Computed values

1. Mn2Y4Zn3Mg3 (No. 139): r2SCAN meta-GGA (remark: doubtful: the cell and its end members may not have kept one structure) energy of mixing ΔE_mix (reference states: Mg3Y2Mn and Zn3Y2Mn, both in space group P4/mmm) 34.91 meV per atom